Calculated properties

Within r2SCAN meta-GGA, MnAu4Sn (P4/mmm) is found to have a plasma frequency of 5.35 eV, a Fermi-surface rms average of v_F of 8.38 ×10⁵ m/s, a bulk resistivity × electron mean free path of 15.8 ×10⁻¹⁶ Ω m², a min. plasma freq. of 3.04 eV, a max. plasma freq. of 6.19 eV and a figure of merit ρλ along the optimal transport axis of 12.2 ×10⁻¹⁶ Ω m².
Within r2SCAN meta-GGA, HfPd3Ga2 (P-3m1) is found to have a plasma frequency of 4.39 eV, a Fermi-surface rms average of v_F of 5.31 ×10⁵ m/s, a bulk resistivity × electron mean free path of 14.6 ×10⁻¹⁶ Ω m², a min. plasma freq. of 3.20 eV, a max. plasma freq. of 4.87 eV and a figure of merit ρλ along the optimal transport axis of 12.0 ×10⁻¹⁶ Ω m².